Task: estimate the r²SCAN result for F_O-N_O in cubic Y₂O₃ (Ia3̄) (charge state 0).
Answer: Bader charge of O (one atom 5.3 Å from the defect's centre) -1.46 e and Bader charge of O (one atom 5.5 Å from the defect's centre) -1.46 e